BaSrCa2O2Se2 (space group No. 156); DFT-LDA; hole mass (harmonic mean over directions) 1.215 m_e
LiInTe2 (space group No. 164); SOGGA11-X; calculated smallest direct gap 2.980 eV; vs experiment: LiInTe2 (tetragonal, I-42d): band gap = 1.5 eV (direct)
A15 V3Au (space group No. 223), lattice parameters set to V3Ga values; HSE06 hybrid DFT; density of states within about 0.2 eV of the Fermi level 0.476 states/eV per atom; spin polarisation near the Fermi level 45.88 %; largest spin moment on one atom 0.646 μB
Zr4ZnAg3In4 (space group Imm2); r2SCAN meta-GGA; density of states within about 0.4 eV of the Fermi level 0.608 states/eV per atom; highest zone-centre vibration of the computed cell 204.2 cm⁻¹; energy of mixing from ZrAgIn and ZrZnIn in the P63/mmc structure 4.103 meV/atom